Simulation summary

MnNi2SnN (P4/mmm, no. 123) by WC (remark: doubtful: it includes the strain energy of another functional's geometry) => energy relative to the composition-weighted average of Mn3SnN and Ni3SnN in their Pm-3m forms -90.24 meV atom⁻¹